First-principles data

formula	symmetry	system	method	remark	result
zinc-blende InP	F-43m	Ag on In's site, charge -2	r2SCAN	such values missed their lab check, which had only other elements; one k-point can split like atoms by about 0.3 eV	initial-state chemical shift of the P 2p binding energy with respect to the defect-free host, averaged over 4 atoms located 2.5 Å from the center of the defect -0.84 eV; initial-state chemical shift of the In 3d binding energy with respect to the defect-free host, averaged over 12 atoms located 4.1 Å from the center of the defect -0.58 eV
gaseous ZnMe(SiMe3)	-	name: methyl(trimethylsilyl)zinc	G0W0@ωB97X-D3(BJ)//ωB97X-D3(BJ)	not checked against measurements	BE of occupied level 2 (levels counted from the highest, degeneracies grouped) 10.7 eV; BE of occupied level 3 (levels counted from the highest, degeneracies grouped) 10.9 eV; BE of occupied level 4 (levels counted from the highest, degeneracies grouped) 13.3 eV; BE of occupied level 5 (levels counted from the highest, degeneracies grouped) 13.6 eV; BE of occupied level 6 (levels counted from the highest, degeneracies grouped) 14.3 eV; BE of occupied level 7 (levels counted from the highest, degeneracies grouped) 15.2 eV
wurtzite ZnS alloyed with Ca at 41.7% of the cation sites	-	zero stress, single Zn28Ca20S48 SQS, monodomain state	r2SCAN	not checked against measurements	elastic stiffness constant C11 63 GPa; elastic stiffness constant C12 42 GPa; elastic stiffness constant C13 39 GPa; elastic stiffness constant C33 61 GPa; elastic stiffness constant C44 19 GPa
reaction Hf(NH3)CpCl2* → HfCpCl2* + NH3* on Hf/N-terminated HfN(100)	-	-	harmonic transition-state theory on RPBE//rev-vdW-DF2	-	log10(k_f/s⁻¹) at 200 °C 12.4; log10(k_f/s⁻¹) at 300 °C 12.5; log10(k_f/s⁻¹) at 400 °C 12.7; log10(k_rev/s⁻¹) at 300 °C, per site at unit coverages 3.1
pristine Al(110) after an uptake of 2.2 Br atoms nm⁻²	-	recoil ejection of Br from the surface, single trajectory, topmost Br bonded to 1 surface Al atom and given 3.346 eV of kinetic energy along the outward normal, 0.90 nm² supercell, T = 0 K	r2SCAN molecular dynamics	-	PE gain (t = 290.59 fs) 3.03 eV
quartz (O2Si)	P3_221	Si-site Hf neighboring K in an interstitial position, lowest-energy configuration for each charge state	HSE06	depends on the cell's size; not checked against measurements	E_f(strained) − E_f(unstrained) for q = +1 at E_F = E_VBM, hydrostatic ΔV/V_0 = -1.5% 157 meV; E_f(strained) − E_f(unstrained) for q = +1 at E_F = E_VBM, hydrostatic ΔV/V_0 = +1.5% -141 meV; strain-induced shift in formation energy under -2% in-plane biaxial strain on (001), q = +1, E_F = E_VBM 443 meV; strain-induced shift in formation energy under +2% in-plane biaxial strain on (001), q = +1, E_F = E_VBM -357 meV; formation energy at -1% strain under [100] uniaxial stress relative to the unstrained crystal, charge state +1, energetically most favourable orientation, Fermi level at the valence band maximum 31 meV; formation energy at +1% strain under [100] uniaxial stress relative to the unstrained crystal, charge state +1, energetically most favourable orientation, Fermi level at the valence band maximum -129 meV
gas-phase conversion of BHCl2 to BH2Cl via protonolysis by H2 with release of HCl	-	-	r2SCAN-D4//ωB97X-D3(BJ)	-	ΔH_rxn at 298 K 86.2 kJ mol⁻¹
wurtzite AlN with Ca on 6.25% of the cation sites and compensating vacancies on 2.08% of the N sites	-	zero external stress, single Al45Ca3N47 SQS cell, lowest-lying free (unconstrained) switching path found, 48-f.u. cell	r2SCAN	not checked against measurements	activation barrier for ferroelectric switching 71.7 meV per formula unit
substitutional Sn (on Si) at the (131) twin interface in Strukturbericht C54 TiSi2	-	areal solute density 2.74 atoms/nm², lattice parameters ordered a < b < c	LAK + Landauer transport	the same calculation in r2SCAN missed its lab check on pure metals' clean boundaries; may not be converged	excess specific resistance relative to the clean boundary -0.21 fΩ m²; area-specific resistance 1.70 fΩ m²; R̄ 51.7 %; ballistic Landauer conductance per unit area 0.3037 ×10¹⁵ S/m²
an As vacancy near the interface of Al2O3 on Ga-terminated GaAs(001)	-	1.7 Å into the GaAs from interface 1, the upper cation-terminated (001) face of GaAs against Al2O3, at a site bonded to 4 Ga, Fermi level at the VBM of GaAs, against grey As	HISS	one site in one model; the defect moves or rebonds away from this site; not checked against measurements	E_form(q = -2) 6.37 eV; E_form(q = -3) 7.04 eV
C_Se–V_Se complex with both defects in the same Se plane of free-standing monolayer 2H-MoSe2	-	-	HSE06	such sites, shapes and spins missed their lab check	net spin polarization N_↑ − N_↓ in the +1 charge state 1 μB; separation between the C atom and its closest neighbour, Mo, for q = +1 1.97 Å; q_Bader(C), charge state +1 -0.94 e; net spin polarization N_↑ − N_↓ in the 0 charge state 0.0 μB; separation between the C atom and its closest neighbour, Mo, for q = 0 2.00 Å; q_Bader(C), charge state 0 -0.93 e
reaction H2* → 2 H* on Rh(111) precovered with 2.5 Me-amd per nm²	-	1.57 nm² cell, Me-amd: N,N'-dimethylacetamidinate	optB88-vdW//rev-vdW-DF2	the same calculation in rev-vdW-DF2 missed its lab check on clean surfaces' barriers	reverse activation energy relative to the separately adsorbed products 0.63 eV; transition-state energy referenced to the vapor-phase reactant -0.26 eV
3C-CSi	F-43m	C on the Si site neighboring C on the Si site, 3C polytype, charge +1, Cs symmetry, local vibrational mode: the 5th highest of 5, mainly a stretch of C-C, in a phonon gap	r2SCAN	its lab check passed, but had no case like this	harmonic vibrational frequency 666 cm^-1; harmonic LVM frequency ω of the doubly ¹³C-labeled defect (both ¹²C replaced) 664 cm^-1
alpha-Al2O3	R-3c	Al-site Ca neighboring Cu in an interstitial position, charge -1, spin 1/2, about C3 symmetry, nucleus: Ca with 9 O at 2.04 to 2.80 Å, part of the defect, 2.7 Å from the atom with the most spin	HSE06	this charge is never the stable one; the isotropic part lacks core polarization	smallest-magnitude principal value of the ⁴³Ca hyperfine tensor -0.93 MHz; ⁴³Ca hyperfine tensor eigenvalue of intermediate absolute value -0.93 MHz; principal ⁴³Ca hyperfine coupling largest in magnitude -1.18 MHz
V_O with added H near the a-La2O3/a-SiO2 interface	-	6.0 Å deep in a-SiO2, measured from interface 1	HSE06	one site in one model; includes a wider rearrangement of the stack; not checked against measurements	H binding energy relative to interstitial H 3.5 Å into a-SiO2, positive if bound, E_F at midgap of a-La2O3 -0.86 eV; E_b(H) referenced to H interstitial 3.5 Å inside a-SiO2, bound > 0, E_F = E_C of a-La2O3 0.05 eV
gas-phase ion-pair formation e⁻ + Fe(CO)3(py) → Fe(CO)2(py)⁻ + CO⁺ + e⁻	-	py: pyridine	B2GP-PLYP-D3(BJ)//ωB97X-D3(BJ)	not checked against measurements; spin-contaminated; a ground state's spin is unsure	thermochemical threshold E_th(0 K) 15.07 eV